{"compound": "amorphous silicon yttrium lanthanum oxynitride (Si0.55Y0.3La0.15O0.963N0.542)", "method": "HSE06", "remark": "a learned potential made the glass", "computed energy gap including band tails [eV]": 4.412}
{"compound": "amorphous aluminum silicon yttrium titanium oxynitride (Al0.42Si0.36Y0.15Ti0.07O1.025N0.46)", "method": "HSE06", "remark": "a learned potential made the glass", "computed energy gap including band tails [eV]": 3.648}
{"compound": "amorphous Si70Y25Al5 oxynitride with 26% N", "method": "HSE06", "remark": "a learned potential made the glass", "computed energy gap including band tails [eV]": 4.731}
{"compound": "amorphous Si0.66Y0.23La0.11O1.83", "method": "HSE06", "remark": "a learned potential made the glass", "computed energy gap including band tails [eV]": 5.868}
{"compound": "amorphous Al0.66Si0.23Ta0.11O1.72", "method": "HSE06", "remark": "a learned potential made the glass", "computed energy gap including band tails [eV]": 5.162}
{"compound": "amorphous silicon tantalum oxynitride (Si0.85Ta0.15O1.287N0.526)", "method": "r²SCAN", "remark": "a learned potential made the glass", "computed energy gap including band tails [eV]": 2.858}
{"compound": "amorphous silicon yttrium oxynitride (Si0.78Y0.22O0.985N0.604)", "method": "HSE06", "remark": "a learned potential made the glass", "computed energy gap including band tails [eV]": 4.267}
{"compound": "amorphous Si0.51Al0.41Ti0.08O1.79", "method": "r²SCAN", "remark": "a learned potential made the glass", "computed energy gap including band tails [eV]": 3.189}
{"compound": "amorphous Si77Ta23 oxide", "method": "HSE06", "remark": "a learned potential made the glass", "computed energy gap including band tails [eV]": 5.429}
{"compound": "amorphous Si80Sr20 oxide", "method": "r²SCAN", "remark": "a learned potential made the glass", "computed energy gap including band tails [eV]": 4.537}
{"compound": "amorphous silicon tantalum aluminum oxynitride (Si0.63Ta0.26Al0.11O1.059N0.677)", "method": "HSE06", "remark": "a learned potential made the glass", "computed energy gap including band tails [eV]": 3.333}
{"compound": "amorphous aluminum silicon yttrium oxynitride (Al0.47Si0.37Y0.16O1.562N0.082)", "method": "HSE06", "remark": "a learned potential made the glass", "computed energy gap including band tails [eV]": 5.056}
{"compound": "amorphous Si0.5Ta0.39Sc0.11O2.14", "method": "HSE06", "remark": "a learned potential made the glass", "computed energy gap including band tails [eV]": 5.175}
{"compound": "amorphous Si65La29Al6 oxide", "method": "r²SCAN", "remark": "a learned potential made the glass", "computed energy gap including band tails [eV]": 4.669}
{"compound": "amorphous lanthanum silicon oxynitride (La0.64Si0.36O1.372N0.205)", "method": "HSE06", "remark": "a learned potential made the glass", "computed energy gap including band tails [eV]": 4.533}
{"compound": "amorphous silicon scandium lanthanum oxynitride (Si0.57Sc0.24La0.19O1.148N0.425)", "method": "r²SCAN", "remark": "a learned potential made the glass", "computed energy gap including band tails [eV]": 3.358}
{"compound": "amorphous Si63Sc27Ti10 oxynitride with 19% N", "method": "HSE06", "remark": "a learned potential made the glass", "computed energy gap including band tails [eV]": 3.751}
{"compound": "amorphous Si36La32Sc22Ta10 oxide", "method": "HSE06", "remark": "a learned potential made the glass", "computed energy gap including band tails [eV]": 5.592}
{"compound": "amorphous Si52Al48 oxynitride with 15% N", "method": "HSE06", "remark": "a learned potential made the glass", "computed energy gap including band tails [eV]": 4.711}
{"compound": "amorphous silicon strontium magnesium oxynitride (Si0.65Sr0.18Mg0.17O1.414N0.157)", "method": "HSE06", "remark": "a learned potential made the glass", "computed energy gap including band tails [eV]": 4.582}
{"compound": "amorphous silicon aluminum oxynitride (Si0.56Al0.44O0.909N0.581)", "method": "HSE06", "remark": "a learned potential made the glass", "computed energy gap including band tails [eV]": 4.428}
{"compound": "amorphous Si0.81Sc0.19Ox", "method": "r²SCAN", "remark": "a learned potential made the glass", "computed energy gap including band tails [eV]": 4.440}
{"compound": "amorphous Si0.7Sc0.22Al0.08O1.85", "method": "HSE06", "remark": "a learned potential made the glass", "computed energy gap including band tails [eV]": 5.840}
{"compound": "amorphous silicon scandium lanthanum oxynitride (Si0.73Sc0.2La0.07O1.288N0.385)", "method": "HSE06", "remark": "a learned potential made the glass", "computed energy gap including band tails [eV]": 4.761}